First-principles data

With PBE0-D3(BJ)//ωB97X-D3(BJ), we obtain for the reactant complex (RC) for HfCl4 + (CH3)2NNH2 → Hf(CH3N(CH3)NH)Cl3 + HCl (protolysis, gas phase) (multiplicity = 1) (remark: not checked against measurements) a relative enthalpy ΔH at 298 K (isolated reactants taken as zero) of -104.1 kJ mol⁻¹.
Calculations on the product complex of the gas-phase silylation RhCl3 + Si2Cl6 → Rh(SiCl3)Cl2 + SiCl4 (singlet) with ωB97M-V//ωB97X-D3(BJ) (remark: not checked against measurements; a ground state's spin is unsure) yield a relative enthalpy ΔH at 298 K (isolated reactants taken as zero) of -265.7 kJ mol⁻¹.
With r2SCAN-D4//ωB97X-D3(BJ), we obtain for the entrance-channel complex of the gas-phase WH2F4 + AlH3 → WH3F3 + AlH2F exchange reaction (multiplicity = 1) (remark: not checked against measurements) a relative enthalpy ΔH at 298 K (isolated reactants taken as zero) of -121.7 kJ mol⁻¹.
With r2SCAN-D4//ωB97X-D3(BJ), we obtain for an intermediate in the homogeneous gas-phase conversion of SiCl(NH2)3 and NH3 into Si(NH2)4 and HCl via protolysis (S = 0, reacting bonds present: only the original H-N and the newly formed Si-N) (remark: not checked against measurements) a relative enthalpy ΔH at 298 K (isolated reactants taken as zero) of -2.8 kJ mol⁻¹.
Calculations on the reactant complex of the gas-phase oxidative addition Cu(acac) + H2O → CuH(acac)(OH) (singlet; acac: acetylacetonate) with r2SCAN-D4//ωB97X-D3(BJ) (remark: not checked against measurements) yield a relative enthalpy ΔH at 298 K (isolated reactants taken as zero) of -75.6 kJ mol⁻¹.
With r2SCAN-D4//ωB97X-D3(BJ), we obtain for the pre-reactive complex of the abstraction VCl4 + SiCl3 → VCl3 + SiCl4 in the gas phase (spin triplet) (remark: not checked against measurements) a relative enthalpy ΔH at 298 K (isolated reactants taken as zero) of -7.6 kJ mol⁻¹.
With ωB97M-V//ωB97X-D3(BJ), we obtain for the reactant complex of the gas-phase protolysis Ta(NH2)3Br2 + NH3 → Ta(NH2)4Br + HBr (singlet) (remark: not checked against measurements) a relative enthalpy ΔH at 298 K (isolated reactants taken as zero) of -87.1 kJ mol⁻¹.
With PBE0-D3(BJ)//ωB97X-D3(BJ), we obtain for the reactant-side complex (gas-phase protolysis, Hf(NH2)3Cl + NH3 → Hf(NH2)4 + HCl) (multiplicity = 1) (remark: not checked against measurements) a relative enthalpy ΔH at 298 K (isolated reactants taken as zero) of -61.6 kJ mol⁻¹.
With ωB97M-V//ωB97X-D3(BJ), we obtain for an intermediate of the gas-phase oxidative addition Ru(CH2CHCH2)2 + N2H4 → Ru(CH2CHCH2)2(NH2)2 (singlet, with both the old and the new bonds) (remark: not checked against measurements) a relative enthalpy ΔH at 298 K (isolated reactants taken as zero) of -93.8 kJ mol⁻¹.
With PW6B95-D3(BJ)//ωB97X-D3(BJ), we obtain for the exit-channel complex of the gas-phase NiCl2 + AlH(CH3)2 → NiHCl + Al(CH3)2Cl ligand exchange (spin triplet) (remark: not checked against measurements) a relative enthalpy ΔH at 298 K (isolated reactants taken as zero) of -173.2 kJ mol⁻¹.
With PBE0-D3(BJ)//ωB97X-D3(BJ), we obtain for the exit-channel complex of the gas-phase InH2(CH3) + AlH3 → InH3 + AlH2(CH3) ligand exchange (multiplicity = 1) (remark: not checked against measurements) a relative enthalpy ΔH at 298 K (isolated reactants taken as zero) of -147.9 kJ mol⁻¹.
With ωB97M-V//ωB97X-D3(BJ), we obtain for the product complex of the gas-phase abstraction Al(CH3CH(CH3)O)(CH3)2 + NH2 → Al(CH3CH(CH2)O)(CH3)2 + NH3 (total electron spin 1/2) (remark: not checked against measurements) a relative enthalpy ΔH at 298 K (isolated reactants taken as zero) of -118.7 kJ mol⁻¹.
Calculations on the reactant complex of the gas-phase reaction MoCp2 + Si(NH2)(OSiH3)3 → MoH(NHSi(OSiH3)3)Cp2 (triplet; second reactant: a molecular model of an amino group on oxide; surface modeled: silicon oxynitride) with PBE0-D3(BJ)//ωB97X-D3(BJ) (remark: not checked against measurements) yield a relative enthalpy ΔH at 298 K (isolated reactants taken as zero) of -33.6 kJ mol⁻¹.
Calculations on the reactant complex for gas-phase oxidative addition of N2H4 to CoCl2 to give Co(NH2)2Cl2 (spin multiplicity 4) with PW6B95-D3(BJ)//ωB97X-D3(BJ) (remark: not checked against measurements) yield a relative enthalpy ΔH at 298 K (isolated reactants taken as zero) of -118.7 kJ mol⁻¹.
With PW6B95-D3(BJ)//ωB97X-D3(BJ), we obtain for the product complex of the gas-phase abstraction Cu(Me-amd) + O → Cu(CH3NC(CH3)NCH2) + OH (triplet; Me-amd: N,N'-dimethylacetamidinate) (remark: not checked against measurements) a relative enthalpy ΔH at 298 K (isolated reactants taken as zero) of -362.7 kJ mol⁻¹.
With ωB97M-V//ωB97X-D3(BJ), we obtain for the reactant complex of the gas-phase abstraction Al(CH3CH(CH3)O)(CH3)2 + O → Al(CH3CH(CH3)O)(CH2)(CH3) + OH (spin triplet) (remark: not checked against measurements) a relative enthalpy ΔH at 298 K (isolated reactants taken as zero) of -146.0 kJ mol⁻¹.